DFT results

1. α-gallium(III) oxide, Ag in an interstitial position: r2SCAN with HSE06 band edges (remark: a lower state may be missing) lowest stable charge 0.00 e
2. PZT 50/50 (R3m, No. 160), substitutional W on the Pb site, Wyckoff 3a site, 9-fold coordinated by O, mean neighbour distance 2.77 Å: HSE06 (remark: a charge may not be stable; a further charge may be stable) lowest stable charge -4 e
3. wurtzite beryllium oxide, substitutional Bi on the Be site: r2SCAN with HSE06 band edges (remark: a charge may not be stable) lowest stable charge -5 e
4. Si2CN4 (Aea2), interstitial P: r2SCAN with HSE06 band edges (remark: a lower state may be missing; a further charge may be stable; the carriers may be the host's own; a charge may not be stable) lowest stable charge -3 e